- ZrTeSe4 (P2/m): r2SCAN+rVV10 effective hole mass for density of states calculations 0.53 m0, effective valence band density of states (300 K) 9.7e+18 per cm³, energy offset between the first and second valence bands 0.45 eV
- monoclinic AgOsCl5 (C2/c): r2SCAN+rVV10 effective hole mass for density of states calculations 9.1 m0, effective valence band density of states (300 K) 6.9e+20 per cm³, valence-band separation E_v1 − E_v2 within the VBM spin channel 0.00 eV
- orthorhombic CuC6N2H4SCl (Ima2): r2SCAN+rVV10 effective hole mass for density of states calculations 7.2 m0, effective valence band density of states (300 K) 4.9e+20 per cm³, energy offset between the first and second valence bands 0.00 eV
- monoclinic NaAsF4 (P21/c): r2SCAN+rVV10 effective hole mass for density of states calculations 4.3 m0, effective valence band density of states (300 K) 2.3e+20 per cm³, energy offset between the first and second valence bands 0.00 eV
- FeSb2F12 (P-1): r2SCAN+U+rVV10 effective hole mass for density of states calculations 18 m0, effective valence band density of states (300 K) 1.9e+21 per cm³, valence-band separation E_v1 − E_v2 within the VBM spin channel 2.06 eV
- monoclinic In(HF2)F2 (C2/c): r2SCAN+rVV10 effective hole mass for density of states calculations 16 m0, effective valence band density of states (300 K) 1.7e+21 per cm³, energy offset between the first and second valence bands 0.00 eV
- orthorhombic YAlTe3 (Ama2): r2SCAN+rVV10 effective hole mass for density of states calculations 0.69 m0, effective valence band density of states (300 K) 1.5e+19 per cm³, energy offset between the first and second valence bands 0.25 eV
- MnSnCl4 (Pmn21): r2SCAN+U+rVV10 effective hole mass for density of states calculations 5.4 m0, effective valence band density of states (300 K) 3.1e+20 per cm³, valence-band separation E_v1 − E_v2 within the VBM spin channel 0.00 eV
- C24H30CdN4O10S2 (C2): r2SCAN+rVV10 effective hole mass for density of states calculations 12 m0, effective valence band density of states (300 K) 1.1e+21 per cm³, energy offset between the first and second valence bands 0.03 eV
- orthorhombic SiPI (Pca21): r2SCAN+rVV10 effective hole mass for density of states calculations 2.0 m0, effective valence band density of states (300 K) 7e+19 per cm³, energy offset between the first and second valence bands 0.02 eV
- monoclinic vanadium oxytrifluoride (P21/c): r2SCAN+rVV10 effective hole mass for density of states calculations 10 m0, effective valence band density of states (300 K) 8.3e+20 per cm³, energy offset between the first and second valence bands 0.00 eV
- orthorhombic CH3N5OZn (Pbcm): r2SCAN+rVV10 effective hole mass for density of states calculations 5.2 m0, effective valence band density of states (300 K) 3e+20 per cm³, energy offset between the first and second valence bands 0.00 eV